Computed values

At the r2SCAN+rVV10 level, the BaAuP (10-12) surface (space group P6_3/mmc) (terminated by AuP over 2 Ba) shows a tensile surface stress τ averaged over in-plane directions of 0.2 N/m.
According to DFT-r2SCAN, the (100) surface of Zr2N (space group P42/mnm) (ending in Zr over N) has a tensile surface stress τ averaged over in-plane directions of 5.3 N/m.